First-principles data

Ba2ZrGeO6 (space group Fm-3m) by DFT (PBEsol) → calculated lowest direct band-gap energy E_dir 3.948 eV
Li6OTe2 (space group P-3m1, no. 164) by r2SCAN+D3(BJ)-ATM → lowest optical phonon frequency at Γ (imaginary shown as negative) 96.43 cm^-1, average high-frequency dielectric constant 5.287, directionally averaged long-wavelength refractive index 2.299, Δn (ne − no) 0.078
LaPtAuIn (space group R3m, no. 160) by DFT (PBEsol) → K0 89 GPa
In2Al4P3As3 (space group P3m1) by PET-OMAD-S (machine-learned potential) (remark: without LO-TO splitting) → highest phonon wavenumber at q = 0 (without LO–TO splitting) 443 cm^-1